Q: What does rVV10 give for a nanosheet of HfPt₃Se₈ (C2/m, #12) (1 layer)?
A: The cleavage energy Ecl is 0.41 J m-2.

Q: What does rev-vdW-DF2 give for a neutral iridium vacancy (site 4 of 5) in ScHf₃Ir₁₂ (P4/mmm, #123) (32-atom cell)?
A: The electronic DOS in a window of about ±0.4 eV centered on the Fermi energy is 0.833 states/eV per atom.

Task: estimate the PET-OMAD-S (machine-learned potential) result for Zr₂PdSe₆ (C2/m, #12).
Answer: formation energy -0.94 eV per atom

Task: estimate the LDA result for a neutral molybdenum vacancy in CrMoF₆ (R-3, #148) (32-atom cell).
Answer: total magnetization of the cell 18 Bohr magnetons and maximum atom-resolved spin moment 2.877 Bohr magnetons

Q: What does PET-OMat-S (machine-learned potential) give for C38-type MnAlGe?
A: The stiffness matrix element C44 is 59.88 GPa, the VRH Poisson's ratio is 0.283, the longitudinal sound velocity vl (polycrystalline) is 5.909 km/s, the polycrystalline shear wave velocity is 3.252 km/s and the Debye temperature derived from elastic moduli is 438.9 K.

Task: estimate the HSE06 result for phosphorus at the nitrogen position in SrCa₂N₂ (P-3m1, #164) (1 in 12).
Answer: theoretical largest gap near EF 2.541 eV and theoretical ε(lowest unoccupied) − ε(highest occupied) 2.541 eV

Q: What does PBEsol give for strontium at the barium position in BaMg₂Ga₆ (Immm, #71) (1 in 4)?
A: The electronic DOS in a window of about ±0.4 eV centered on the Fermi energy is 0.328 states/eV per atom.

Q: What does PBEsol give for Ti₄MoC₄ (100) (I4/m, #87) (6.8 Å film)?
A: The vacuum work function is 3.88 eV.

Task: estimate the PBEsol result for neutral interstitial copper in KMnSbCl₆ (P312, #149) (27-atom cell).
Answer: theoretical largest gap near EF 1.109 eV and theoretical ε(lowest unoccupied) − ε(highest occupied) 0.474 eV

Task: estimate the PBEsol result for A15 V3Si (Pm-3n).
Answer: electronic DOS in a window of about ±0.4 eV centered on the Fermi energy 1.244 states/eV per atom

Q: What does PBEsol give for Sc₂ZnN (110) (Cmcm, #63) (9.3 Å film)?
A: The surface energy per unit area is 1.81 J m-2.

Task: estimate the r2SCAN result for Zn substituting for Mo (site 1 of 2) in MoN (P63/mmc) (6.25% Zn).
Answer: lattice parameter along the a axis 2.847 angstrom, lattice parameter c 11.40 angstrom, average of the 6 shortest interatomic distances from the doping site 2.251 angstrom and atomic volume change ΔΩ/Ω0 0.103 %

Q: What does PET-OMat-S (machine-learned potential) give for potassium at the barium position (next to 4 Al and 8 Ga) in ordered BaGa₁.₅Al₀.₅ (Fmmm, #69) (1 in 8)?
A: The ΔE_sub is 1.12 eV.

Task: estimate the LDA+U result for fluorine at the oxygen position (next to 1 Zn) in Sr₂CoZnO₂Se₂ (Cm, #8) (1 in 8) (remark: doubtful).
Answer: total magnetization of the cell 0.185 Bohr magnetons and maximum atom-resolved spin moment 2.378 Bohr magnetons

Task: estimate the PBEsol result for Ba₂Sr₂Zn (101) (I4/mmm, #139) (12.1 Å film).
Answer: electronic DOS in a window of about ±0.2 eV centered on the Fermi energy 1.559 states/eV per atom

Task: estimate the HSE06+D3 result for ordered Sb₂PTe₀.₅S₁.₅ (Cm, #8).
Answer: average distance d_avg from P to the 3 nearest atoms 2.467 angstrom